Crystal  Space group  Method  Average nearest-neighbor distance [Å]  a [Å]  c lattice constant [Å]  ⟨d⟩ from the Ga site to its 4 NNs [Å]
trigonal Ga$_{4}$Se$_{3}$S  #156  PBE+D3(BJ)  2.436  3.727  15.71  2.444